Simulation summary

We ran r2SCAN meta-GGA on Sc5MnCo6 (space group Immm) and found that its unscreened plasma frequency is 3.56 eV, its rms electron group velocity at E$_{F}$ is 4.17 ×10⁵ m/s, its electrical resistivity times electron MFP is 16.9 ×10⁻¹⁶ Ω m², its ħω_p,min is 3.18 eV, its largest principal value of ω$_{p}$ is 3.75 eV and its resistivity–mean free path product along the best axis is 15.3 ×10⁻¹⁶ Ω m².

We ran r2SCAN meta-GGA on ZrNiAuIn (space group F$\bar{4}$3m) and found that its unscreened plasma frequency is 4.82 eV, its rms electron group velocity at E$_{F}$ is 5.84 ×10⁵ m/s and its electrical resistivity times electron MFP is 12.8 ×10⁻¹⁶ Ω m².